First-principles data

According to PET-OMAD-S (machine-learned potential), PbSiGe6 (space group I-4) (+2% biaxial strain in the (001) plane) has an E_strain of 5.067 meV/atom and an average in-plane normal stress (+ tensile, − compressive) of 1.654 GPa.